{"formula": "In6GaAlN8", "sg": "Pm", "case": "at 9 GPa", "xc": "GGA-PBE", "computed band-gap energy [eV]": 0.20}
{"formula": "trigonal Pd3TeSe5", "sg": "P3m1", "case": "lattice parameters set to Pt3TeSe5 values", "xc": "PBE+D3(BJ)", "computed band-gap energy [eV]": 0.00}